Simulation summary

r2SCAN gives an O(i) center in ZnCd4O5 (space group R3m) a relaxation volume Ω_rel of an interstitial oxygen atom of 10.7 Å³ and a Δμ_tot of the cell upon incorporation of a single O atom of 0.00 Bohr magnetons.
HSE06 gives GaHgSbTe (space group Pmm2) a calculated band gap E_g of 0.00 eV.
r2SCAN predicts that In2TeO6 (space group P42/mnm) has a B_0 of 184 GPa.
r2SCAN gives Ti16GeSi31 (space group C2) a calculated band gap E_g of 0.00 eV.